First-principles data

r2SCAN with HSE06 band edges run on CaCuP [P6_3/mmc], Li substituting for Ca (LiCa) finished: (0/-) level relative to the valence band maximum = 0.01 eV, (0/-) level's depth below the conduction band minimum = 0.40 eV
r2SCAN+rVV10 with HSE06 band edges run on Cu2CdSiTe2Se2 [Fmm2], vacancy on the Te sublattice (VTe) finished: (0/2-) level relative to the valence band maximum = 1.04 eV, (0/2-) level's depth below the conduction band minimum = 0.14 eV